Simulation summary

bare W(110), surface W atom (bonded to 10 W, and to 2 C of the adsorbate; 0.1 Å above the adsorbate-free surface's top heavy atom; one of 2 alike) beside the adsorbed product of the step RuCp2 → Ru(C5H5)* + C5H5*, coverage 0.88 per nm²; r2SCAN+rVV10 (remark: the product may have lower forms); shortest W–W bond length: 2.72 Å; maximum bond distance r_max(W–W): 3.21 Å; shortest W–C_ads bond distance: 2.14 Å; distance from W to its farthest bonded C neighbour in the adsorbate: 2.51 Å